Calculated properties

Within r²SCAN, Ca2PtAu2 intermetallic [C2/m] is found to have a N(E_F) of 0.28 per eV per atom. Within r2SCAN+U, Rb2Pu3O14Se2 [P-1] is found to have a Se–O nearest-neighbor distance of 1.69 Å, a Pu–O nearest-neighbor distance of 1.76 Å and a Rb–O nearest-neighbor distance of 2.88 Å. BaGeOF4 [Pbcm] was studied in r²SCAN, where its shear modulus equals 27.7 GPa, its Young's modulus of elasticity equals 73.4 GPa, its Poisson's ratio σ equals 0.32, its density equals 5.31 g/cm3, its bulk modulus equals 67.3 GPa and its universal anisotropic index equals 1.8. Within r²SCAN, Li2InSn intermetallic [Pmmn] is found to have a number of electrons in occupied 5p states per Sn atom of 3.1 and a mean energy of the filled tin 5p states measured from the Fermi level of -2.54 eV.